Computed values

We ran vdW-DF3-opt2 on the (110) face of W5Mo3 (space group P4/mmm) (d_slab = 11.1 Å) (remark: doubtful) and found that its DOS near EF (about ±0.2 eV) is 0.804 states/eV per atom.
We ran N12 on a sheet of SnAsSe3 (space group R3m) (1 layer) and found that its DOS near EF (about ±0.2 eV) is 0.558 states/eV per atom.
We ran optB86b-vdW on the (100) face of YCoGe2 (space group Cmcm) (d_slab = 10.2 Å) and found that its DOS near EF (about ±0.2 eV) is 0.803 states/eV per atom.
When the (101) face of AuAgIn4 (space group P4/mmm) (d_slab = 11.3 Å) is calculated with DFT (LDA), the DOS near EF (about ±0.2 eV) is 0.481 states/eV per atom.
We ran DFT (r2SCAN) on the (010) face of PtSbAs (space group P21/c) (d_slab = 9.4 Å) and found that its DOS near EF (about ±0.2 eV) is 0.424 states/eV per atom.
When a (001)-oriented film of Au2Ag3Zn6 (slab thickness of about 10 Å, indexed in the ordered cell, Au atoms nearest the surface replaced with Cu) is calculated with hybrid DFT (HSE06) (remark: doubtful), the DOS near EF (about ±0.2 eV) is 0.271 states/eV per atom.
We ran DFT (r2SCAN) on AuAg3In (space group R3m) and found that its DOS near EF (about ±0.2 eV) is 0.272 states/eV per atom.
We ran HSEsol on a (100)-oriented film of YbRu2Si2 (around 8 angstroms thick, outermost ruthenium swapped out for gold) and found that its DOS near EF (about ±0.2 eV) is 0.441 states/eV per atom.
When RhAuCuZn (space group F-43m) is calculated with rMS-RPBEl, the DOS near EF (about ±0.2 eV) is 0.216 states/eV per atom and the ⟨vF⟩ is 8.086 10⁵ m/s.
When NdRh2B2C (space group I4/mmm) is calculated with vdW-DF2, the DOS near EF (about ±0.2 eV) is 0.977 states/eV per atom, the degree of spin polarisation around EF is 69.79 % and the largest atomic spin magnetic moment is 2.886 μB.
We ran DFT (PBEsol) on the (11-20) face of Ba2PtSi (space group R3m) (d_slab = 4.3 Å) (remark: doubtful) and found that its DOS near EF (about ±0.2 eV) is 1.069 states/eV per atom.
When MgLaIrSi2 (space group I-4m2) is calculated with vdW-DF2, the DOS near EF (about ±0.2 eV) is 0.457 states/eV per atom.
We ran r2SCAN+SOC on the (110) face of PtGaGe (space group F-43m) (d_slab = 10.5 Å) (remark: doubtful) and found that its DOS near EF (about ±0.2 eV) is 0.365 states/eV per atom.
We ran hybrid DFT (HSE06) on the (11-20) face of Zr2S (space group P-3m1) (d_slab = 7.0 Å) and found that its DOS near EF (about ±0.2 eV) is 0.571 states/eV per atom.
When La3Au2Si4 (space group C2/m) is calculated with DFT (r2SCAN), the DOS near EF (about ±0.2 eV) is 0.478 states/eV per atom.
We ran HSE03 on AuCu2InSn4 (space group P-3m1) and found that its DOS near EF (about ±0.2 eV) is 0.387 states/eV per atom.
When a (11-20)-oriented film of TiAuAl (around 9 angstroms thick, outermost aluminum swapped out for indium) is calculated with MVS, the DOS near EF (about ±0.2 eV) is 0.874 states/eV per atom.
When the (100) surface of LaFeSi2 (space group Cmcm) (10.3 Å film) is calculated with hybrid DFT (HSE06), the DOS near EF (about ±0.2 eV) is 0.298 states/eV per atom, the degree of spin polarisation around EF is 24.02 % and the largest atomic spin magnetic moment is 3.041 μB.
We ran N12 on the (100) face of Nb2Fe (space group I4/mmm) (d_slab = 4.7 Å) and found that its DOS near EF (about ±0.2 eV) is 1.122 states/eV per atom, its degree of spin polarisation around EF is -2.35 % and its largest atomic spin magnetic moment is 2.258 μB.
We ran DFT (LDA) on the (10-11) face of Pt2AuSn4 (space group R-3m) (d_slab = 11.3 Å) and found that its DOS near EF (about ±0.2 eV) is 0.319 states/eV per atom.
When CaYPt4In2 (space group P-6m2) is calculated with BEEF-vdW, the DOS near EF (about ±0.2 eV) is 0.428 states/eV per atom.
We ran DFT (PBEsol) on the (110) surface of MgCu2In (space group Fm-3m) (4.4 Å film) (remark: doubtful) and found that its DOS near EF (about ±0.2 eV) is 0.317 states/eV per atom.
When NiAu8 (space group I4/mmm) is calculated with PBEsol+SOC, the DOS near EF (about ±0.2 eV) is 0.396 states/eV per atom.
When the (001) face of Pd8CuSi2 (space group Immm) (d_slab = 5.7 Å) is calculated with TASK, the DOS near EF (about ±0.2 eV) is 0.585 states/eV per atom.